Simulation summary

r²SCAN run on In2AuCoSb2, film, in (11-20) orientation,, thickness ≈ 9 Å, indices referred to the ordered cell, Ga substituted for the outermost In finished: E_vac − EF = 4.5 eV
HSE run on Hf3Au5 (P4/mmm), (110) surface, 7.4 Å film finished: E_vac − EF = 4.5 eV